At the PBE with spin-orbit coupling, by independent particles and with the shift to HSE06's gap level, NiGe2Se4 (space group P2/m) (gap: HSE06, wavelength: 1550, thickness: 500) shows a high-frequency dielectric constant in the independent-particle approximation with spin-orbit coupling of 9.15. At the PBE with spin-orbit coupling, by independent particles and with the shift to HSE06's gap level, PbCO3 (space group R3m) (gap: HSE06, wavelength: 589, thickness: 500) shows a high-frequency dielectric constant in the independent-particle approximation with spin-orbit coupling of 4.22.